Calculated properties

## 4H-SiC, B-B pair (B_{C}–B_{C}), 4H polytype, charge -1, spin 1/2, on the quasi-cubic site of C and the quasi-cubic site of C, about Cs symmetry, nucleus: C with 4 Si at 1.88 to 1.91 Å, 3.1 Å from the atom with the most spin, mean of 2 alike
PBEsol on HSE06 geometries results
isotropic ¹³C hyperfine coupling a: 13.8 MHz
axial ¹³C hyperfine coupling b (A∥ = a + 2b): 4.68 MHz
net spin on the atom (in its Voronoi cell): 0.046 electrons